1. Hf2TiSe4Te2, neutral Te vacancy (V_Te) (next to 1 Hf and 2 Ti) in a sheet, supercell size: 27 atoms: HISS electronic density of states near the Fermi level (within about 0.4 eV) 0.092 states/eV per atom
2. MgZr2Au3 (P4/mmm), (110) face, slab thickness = 8.7 Å: DFT-PBEsol electronic density of states near the Fermi level (within about 0.2 eV) 0.935 states/eV per atom
3. Si2CSn (P2/m): DFT-r2SCAN calculated energy gap 0.0 eV
4. Y5Ga2Sn (Fmmm), neutral Y vacancy (14-fold site), 32-atom cell: HISS electronic density of states near the Fermi level (within about 0.4 eV) 0.540 states/eV per atom
5. Ta3Nb2W5 (P2/m), neutral W on the Ta site (W_Ta) (next to 1 Nb, 3 Ta and 4 W), supercell size: 40 atoms: DFT-r2SCAN average outward displacement of the defect's nearest neighbors -0.022 Å, maximum displacement of a host atom from its unrelaxed position 0.029 Å
6. Ba2CN2I2 (C2/m), neutral C on the I site (C_I), supercell size: 28 atoms: DFT-r2SCAN average outward displacement of the defect's nearest neighbors -0.042 Å, maximum displacement of a host atom from its unrelaxed position 0.255 Å
7. TiVO4 (Pca21), Cr substituting for V, 12.5% Cr: HISS (remark: doubtful: the cells may differ in a second way, such as a distortion that only some of them made, so their differences needn't come from the stated change) calculated largest spacing between adjacent energy levels near the Fermi level 3.449 eV, calculated electronic gap between occupied and empty levels 3.449 eV
8. Ag6Au2Al (Immm): EAM (force field) aggregate shear-wave velocity V_S 1.673 km/s, θ_D from elastic constants 219.2 K
9. Co4Pd (R-3m): DFT-HSE06 calculated energy gap 0.0 eV
10. Cs2LiFeCl6, slab cut parallel to the (110) plane, t ≈ 14 Å, outermost Cl atoms replaced with F: DFT-r2SCAN net spin moment 0.5 μB/atom
11. Ag4Hg2SiGeS8 (Pm): MACE-MPA-0 (machine-learned potential) E_form -0.3 eV/atom
12. monoclinic NaSbS2, (001) face, slab thickness = 11.3 Å: DFT (LDA) (remark: doubtful: it includes the strain energy of another functional's geometry) surface formation energy 0.3 J m⁻²